compound	space group	system	measured	method	remark	result
ZrTa2Al4	I4/mmm	-	-	PBEsol	doubtful: two programs disagree under PBEsol	extinction coefficient κ (λ = 589 nm) 2.854
alpha-GeS	-	-	-	r²SCAN+rVV10	doubtful	extinction coefficient κ (λ = 589 nm) 0.367
M'-LuO4Ta	-	-1.5% biaxial strain parallel to (010)	-	HSE06	-	extinction coefficient κ (λ = 589 nm) 0.000
CO2	No. 166	0.5 GPa	-	DD-PBE0	-	extinction coefficient κ (λ = 589 nm) 0.000; extinction coefficient κ (λ = 193 nm) 0.000
4H-Ge	No. 194	shear strain of +3% between the [11-20] and [1-100] directions	unstrained Ge (diamond, Fd-3m): refractive index 4 (300 K)	AM05	-	extinction coefficient κ (λ = 589 nm) 1.843; refractive index at a wavelength of 193 nm 0.830; extinction coefficient κ (λ = 193 nm) 2.602
ordered W0.75Mo0.25O3	No. 107	-1.2% axial strain in the [100] direction	-	GW (G₀W₀@r²SCAN)	doubtful	extinction coefficient κ (λ = 589 nm) 0.054
ordered ZnSe0.125Te0.875	No. 25	-	-	TPSSh	doubtful	extinction coefficient κ (λ = 589 nm) 0.058; extinction coefficient κ (λ = 193 nm) 2.167
AgSn	No. 65	-	-	r²SCAN	doubtful	extinction coefficient κ (λ = 589 nm) 4.540
BiO6Ru2	No. 162	+3% biaxial strain parallel to (0001)	-	r²SCAN	doubtful: two programs disagree under PBEsol	extinction coefficient κ (λ = 589 nm) 0.711
C2Mo4PSi	No. 187	-	-	r²SCAN	doubtful: two programs disagree under PBEsol	extinction coefficient κ (λ = 589 nm) 3.856
SbAs3Se2Te4	Pm	-	-	r²SCAN+D3(BJ)	doubtful	extinction coefficient κ (λ = 589 nm) 5.113
LaO6Sn2Ta	No. 225	-	-	r²SCAN	doubtful	extinction coefficient κ (λ = 589 nm) 0.197
AsBiCa2OSr2	No. 107	+1.5% biaxial strain parallel to (110)	-	r²SCAN	doubtful	extinction coefficient κ (λ = 589 nm) 0.234
As4Se2S3	C2/c	-2.4% uniaxial strain along [100]	-	MGGAC	doubtful	extinction coefficient κ (λ = 589 nm) 0.359
CHf3Mg	No. 221	-	-	r²SCAN	doubtful: two programs disagree under PBEsol	extinction coefficient κ (λ = 589 nm) 2.484; refractive index at a wavelength of 193 nm 1.977
ordered AgCNTe0.75S0.25	No. 6	-	-	Hartree-Fock	doubtful	extinction coefficient κ (λ = 589 nm) 0.000